DFT-HSE06 gives a complex of substitutional Mg on the Hf site and substitutional Si on the Hf site in ferroelectric orthorhombic HfO2 (remark: the host may rearrange around Mg_Hf–Si_Hf(0); the host may rearrange around Mg_Hf(+1)) a binding energy Eb (Fermi level at the host's own trapped hole's level, positive means attraction) of 0.53 eV.